Computed values

r²SCAN predicts that cubic Ru2TaHf (Fm-3m, No. 225) has an avg. Bader charge (Hf) of 1.60 e, an avg. Bader charge (Ta) of 1.11 e and an avg. Bader charge (Ru) of -1.35 e.

r2SCAN+rVV10 gives orthorhombic Sn2Sr5As6 (Pbam, No. 55) an E(VB) − E(VB−1) of 0.00 eV.

r²SCAN gives VNi14Al (P4/mmm) a N(E_F) of 1.08 per eV per atom.

r²SCAN predicts that hexagonal Ga2Co3Dy (P6/mmm, No. 191) has an avg. Bader charge (Dy) of 1.54 e, an avg. Bader charge (Co) of -0.42 e and an avg. Bader charge (Ga) of -0.14 e.

r2SCAN+rVV10 predicts that monoclinic Zr4GeTe5 (C2/m, No. 12) has a Re(ε) at 633 nm of 3.2 and an imaginary part of the dielectric function at 633 nm of 11.

HSE06 gives triclinic C6H9ClCuN2O4 (P-1, No. 2) a theoretical E_gap of 3.74 eV.

r²SCAN predicts that Ag4TeS (C2/c) has a silver 4d density of states at the Fermi energy per eV per silver atom of 0.003, a tellurium 5s density of states at the Fermi energy per eV per tellurium atom of 0.001, a tellurium 5p density of states at the Fermi energy per eV per tellurium atom of 0.020 and a sulfur 3p density of states at the Fermi energy per eV per sulfur atom of 0.013.

r2SCAN+rVV10 predicts that orthorhombic Er2SrSe4 (Pnma, No. 62) has a volume of 26.8 Å³ per atom.

r²SCAN predicts that tetragonal Al3Ga5Ba2 (P-4m2, No. 115) has a shortest Ga–Al distance of 2.63 Å, a shortest Ga–Ga bond length of 2.68 Å, a shortest Al–Al bond length of 2.70 Å and a shortest Ba–Ga distance of 3.47 Å.

r2SCAN+rVV10 gives monoclinic C19H18FNO (P21, No. 4) a mean Bader atomic volume of carbon of 10.1 Å³, a mean Bader atomic volume of hydrogen of 6.4 Å³, a mean Bader atomic volume of oxygen of 18.2 Å³, a mean Bader atomic volume of nitrogen of 13.7 Å³ and a mean Bader atomic volume of fluorine of 14.5 Å³.

r²SCAN predicts that Al3Np(BO3)4 (C2) has a saturation magnetic polarisation J_s of 0.25 T.

r²SCAN gives monoclinic mercury(I) tungstate (Hg2WO4) (C2/c, No. 15) an intralayer electron effective mass of 0.47 m₀, a m*_DOS (electrons) of 2.0 m₀, a conduction-band effective DOS at 300 K of 7.2e+19 cm⁻³, an energy offset of the second conduction band from the first of 0.05 eV, a hole mass of 0.72 m₀ and an intralayer hole effective mass of 0.61 m₀.